DFT results

[HSE03] PdV, (001) surface slab, approx. thickness 12 Å, Ag instead of the outermost Pd: work function = 4.15 eV
[WC] Ca4LiB3N6 (Im-3m), neutral B vacancy, 28 atoms/cell: net spin moment of the cell = 1 μB, largest spin moment on one atom = 0.395 μB